Computed values

diamond cubic silicon, Osᵢ, charge 0, spin 1, about Td symmetry, nucleus: Si with 4 Si at 2.32 to 2.35 Å, 4.78 Å from the atom with the most spin, mean of 4 alike by DD-PBE0 on HSE06 geometries (remark: the isotropic part lacks core polarization) => isotropic ²⁹Si hyperfine coupling a 4.87 MHz, axial ²⁹Si hyperfine coupling b (A∥ = a + 2b) 0.27 MHz
θ-TaN(0001), with a full layer of NH in the places of the next N by r²SCAN+rVV10 (remark: an idealized termination) => work function 2.9 eV
gaseous chlorodimethylgallium (GaMe2Cl), Cl atom (bonded to Ga), free gas-phase molecule by r²SCAN on r²SCAN+rVV10 geometries => Bader charge of Cl (ground state) -0.63 e, Bader charge of Cl (with the core hole, counting its charge) 0.11 e
gas-phase dissociation ZnMe(StBu) → ZnMe + StBu by r²SCAN-D4//ωB97X-D3(BJ) (remark: not checked against measurements) => bond dissociation energy at 0 K 3.41 eV
a-InGaZnO (In:Ga:Zn = 2:1:1), O atom (bonded to 3 In and 1 Ga; 3.51 Å from the defect) at interstitial H (charge -1; as a hydroxyl; nearest metals Ga at 2.5 Å, Ga at 2.6 Å, In at 2.8 Å, Ga at 3.1 Å and Ga at 3.1 Å) by HSE06 on r²SCAN geometries (remark: such values missed their lab check; a learned potential made the glass; it may ionize in a larger cell; metals trap two of the electrons, and in HSE06 such forms are almost never as stable as charge +1; includes a lasting rearrangement of the glass) => quadrupole coupling C_Q of ¹⁷O 3.39 MHz
MgO (magnesia) (Fm3̄m, #225), under (110)[11̄0] shear, all other stress components relaxed by DFT-r2SCAN (remark: not checked against measurements; approximate; only a few wavevectors were tested) => true stress at the first instability (by a soft phonon) 13.0 GPa, engineering shear strain at the first instability 14.3 %
SiF2N(CH3)2 adsorbed on Co/Si-terminated CoSi2(110) by rev-vdW-DF2 => net Bader charge on the adsorbate -0.17 e, work function change on adsorption (one adsorbate per 1.21 nm²) -0.33 eV, highest harmonic wavenumber of the adsorbate 3019 cm-1
the gas-phase dissociative ionization e⁻ + HCOOH → O2CH⁺ (rearranged) + H + 2 e⁻, parent molecule: formic acid by ωB97M-V//ωB97X-D3(BJ) => thermochemical threshold energy at 0 K 12.20 eV
gas-phase dissociative electron attachment e⁻ + MeCN → CH2CN⁻ + H, parent molecule: acetonitrile by r²SCAN-D4//ωB97X-D3(BJ) (remark: not checked against measurements) => thermochemical threshold energy at 0 K 2.41 eV
polar orthorhombic (Pca21) ZrO2 with Ga on 12.5% of the cation sites and F on 6.25% of the anion sites, stress-free, one quasi-random Zr28Ga4O60F4 cell, uniform polarization reversal with oxygen crossing the cation planes, through Pbcm by DFT-PBEsol (remark: the same calculation in r2SCAN+rVV10 missed its lab check; real films switch at far lower fields) => intrinsic coercive field from the path's steepest slope (forward) 12.0 MV/cm, intrinsic coercive field from the path's steepest slope (backward) 11.9 MV/cm
gaseous SeCl, name: selenium monochloride by ωB97M-V//ωB97X-D3(BJ) => Se 4p share of the orbital emptied by vertical ionization 83 %, Cl 3p share of the orbital emptied by vertical ionization 16 %, root-mean-square radius of the orbital emptied by vertical ionization 1.6 Å
interstitial H in a non-crystalline In-Ga-Zn mixed oxide (In:Ga:Zn = 2:1:2 by moles of metal), sample mean, E_F at the conduction-band edge, referenced to ½H₂ by DD-PBE0 (remark: a learned potential made the glass; not checked against measurements) => formation energy at the most stable site (charge +1) -0.96 eV, formation energy at the most stable site (charge -1, counting only the hydride at -1) 0.48 eV
dissociative ionization of gas-phase InH(OH) by electron impact to give In(OH)⁺ + H + 2e⁻ by B2GP-PLYP-D3(BJ)//ωB97X-D3(BJ) (remark: not checked against measurements) => thermochemical threshold energy at 0 K 9.88 eV
aqueous conversion of [Zr(H2PO4)(OH)(H2O)6]²⁺ (dodecahedral, singlet, ligand bound by 1 phosphoryl O, protonated at phosphoryl O ×2) to [Zr(HPO4)(H2O)6]²⁺ (square antiprismatic, singlet, ligand bound by 2 phosphoryl O, protonated at phosphoryl O), balanced by liquid water; ligand, in any protonation state: phosphate by ωB97M-V/SMD//B3LYP-D4 with 12 explicit outer waters and a learned potential's vibrations (remark: not checked against measurements; unsure by about 10 kJ/mol) => standard Gibbs energy change at 25 °C 26.0 kJ/mol
hydroxylated monoclinic HfO2(001), with 7.6 bridging OH per nm², band of the bend of OH bonded to two Hf (the highest in wavenumber of 3 such; 3 modes per cell) at the reacting site before the step O-H* + HfCl4 → O-HfCl3* + HCl, 1.1 nm² cell by r²SCAN+rVV10 (remark: not checked against measurements) => infrared intensity (per cell, field normal to the surface) 3.0 km/mol
Pca2_1 HfO₂:W with 6.25% W and 3.12% charge-compensating vacancies, both on the cation sublattice, zero external stress, random alloy modelled by one Hf₂₉W₂O₆₄ SQS by DFT-HSE06 (remark: not checked against measurements) => calculated band gap (counting any defect levels) 3.9 eV
bare InP(110), Cl atom (bonded to Hf; one of 2 alike) of intact adsorbed HfCl4, coverage 0.68 per nm² by r²SCAN on r²SCAN+rVV10 geometries => Bader charge of Cl (ground state) -0.61 e, Bader charge of Cl (with the core hole, counting its charge) 0.07 e, adsorbate's gain of Bader electrons with the core hole (which overstates the charge transfer) 0.27
β-ZrF₄(100) surface, reaction Zr(OCH3)2* + F* + CH3OH(g) → Zr(OCH3)3* + HF(g) at a top Zr atom (originally bonded to 6 F), A = 1.54 nm² per surface cell by r²SCAN+rVV10 (remark: not checked against measurements; a state may be metastable) => reaction energy of the ligand's uptake 0.47 eV
elementary step CH₃C(C)CHC(CH₃)CH₂O* + O* → CH₃C(C)CHC(CH₃)CHO* + OH* on Ru(101̄1) by r²SCAN+rVV10//rev-vdW-DF2 (remark: the same calculation in rev-vdW-DF2 missed its lab check) => activation barrier from the separately adsorbed reactants 1.65 eV
RuAl (ruthenium aluminide) (Pm3̄m, #221), randomly distributed substitutional S on Al sites, Al-site fraction 6%, overall site fraction 2.8/100 by DFT-PBEsol => density of states at the Fermi level 0.73 states/(eV atom)
zinc-blende GeSi (F4̄3m, #216), Zn_{Si}, ordered structure, -2 charge state, electron-phonon scattering neglected by HSE06 (partly with r²SCAN force constants) + T-matrix and Boltzmann transport (remark: the same calculation in r2SCAN missed its lab check on dopants that give free carriers; the real, disordered material conducts heat much less well) => threshold defect concentration (lowering the lattice thermal conductivity at 300 K by 10%) 3.6e+18 cm⁻³, threshold defect concentration (lowering the lattice thermal conductivity at 300 K by 50%) 7.2e+19 cm⁻³
parallel bilayer of MgCl2 on H-MoTe2 midway between AbA BcA and AbA CaB stacking, site letters run upward, cations lowercase and anions uppercase, layers constrained to equal in-plane lattice constants by r²SCAN+rVV10 (remark: not checked against measurements) => energy relative to AbA BcA stacking 12.91 meV per unit cell, interlayer spacing between the facing atomic planes 3.578 Å, electrostatic potential step (vacuum above minus below) 144.7 mV
the reaction SiH2F* → SiH2* + F* on W(110) by harmonic transition-state theory on RPBE//rev-vdW-DF2 => log10 of the forward rate constant in s⁻¹ (200 °C) 4.5, log10 of the forward rate constant in s⁻¹ (300 °C) 6.0, log10 of the forward rate constant in s⁻¹ (400 °C) 7.0, log10 of the backward rate constant in s⁻¹ (300 °C, per site at unit coverages) 8.3
clean (100) surface of TiN, tricarbonyl(1,3-cyclohexadiene)ruthenium adsorbed on a full inhibitor layer of butanal (bound by butanal → C4H7O* + ½ H2; 5.6 per nm²), less one molecule per cell,, slab cell with a surface area of 1.78 nm² by transition-state theory on r²SCAN+rVV10 (remark: not checked against measurements; its electronic state is in doubt; with estimated vibrations) => log10 of the rate constant of molecular desorption in s⁻¹ (150 °C) 11.8
a free-standing (11-20) film of 10 cation layers cut from wurtzite (P63mc) ZnO, at +2% biaxial strain, bare by r²SCAN+rVV10 (remark: not checked against measurements; the k-mesh can miss a band edge) => electron affinity (from the bulk band edge, mean of both faces) 5.16 eV
Mg-substituted ZnO in the zinc blende structure, with a Mg cation site fraction of 8.33%, zero external stress, random alloy modelled by one Zn₄₄Mg₄O₄₈ SQS by r²SCAN+rVV10 => mean Bader charge of Zn 1.28 e, mean Bader charge of Mg 1.73 e, mean Bader charge of O -1.32 e
amorphous In-Zn mixed oxide with a molar In-to-Zn ratio of 1:1, Zn atom (bonded to 4 O at 1.95 to 2.03 Å), pristine structure from quench run 2 by LAK on r²SCAN geometries (remark: such values missed their lab check; a learned potential made the glass) => quadrupole coupling C_Q of ⁶⁷Zn 23.1 MHz
polar orthorhombic (Pca21) HfO2 with In on 12.5% of the cation sites and Nb on 12.5% of the cation sites, stress-free, one quasi-random Hf24In4Nb4O64 cell, single domain, axis 1 the long one and 3 along the polarization as counted from fluorite by DFT (LDA) (remark: not checked against measurements) => piezoelectric constant d33 -2.7 pm/V, piezoelectric constant d31 -3.6 pm/V, piezoelectric constant d32 -1.4 pm/V, piezoelectric constant d15 -2.9 pm/V, piezoelectric constant d24 8.1 pm/V, piezoelectric constant d33,f of a clamped film (along c) -4.27 pm/V
a-InGaZnO (In:Ga:Zn = 1:1:2), O atom (bonded to 1 In, 1 Ga and 2 Zn at 1.86 to 2.21 Å), pristine structure from quench run 6 by r²SCAN with semicore states (remark: such values missed their lab check; a learned potential made the glass) => quadrupole coupling C_Q of ¹⁷O 3.47 MHz
bond scission in a free HfF₄(OH₂) molecule to form HfF₄ and H₂O by PBE0-D3(BJ)//ωB97X-D3(BJ) (remark: not checked against measurements) => bond dissociation energy at 0 K 0.68 eV
monoclinic ZrO2 (P21/c), Cl on O's site next to a vacancy of O, charge -2, spin 1/2, on the O site with 4 Zr at a mean 2.21 Å and the O site with 3 Zr at a mean 2.09 Å, about C1 symmetry, nucleus: Cl with 3 Zr at 2.41 to 2.59 Å and 3 O at 2.67 to 2.73 Å, part of the defect, 4.38 Å from the atom with the most spin by PBEsol on HSE06 geometries => quadrupole coupling eQVzz/h of ³⁵Cl 8.64 MHz, net spin on the atom (in its Voronoi cell) 0.011 electrons
crystalline Si₃Ge (P-4m2) with 7.5×10²⁰ cm⁻³ of Te impurities at 2.08% Si-site occupancy, ordered alloy, periodic array of neutral dopants, site beside 2 Si and 2 Ge, at the undoped r2SCAN lattice, site symmetry mm2, no spin-orbit coupling by DFT-r2SCAN (remark: not checked against measurements; another form is close in energy, and other methods may prefer it) => number of free electrons per dopant 2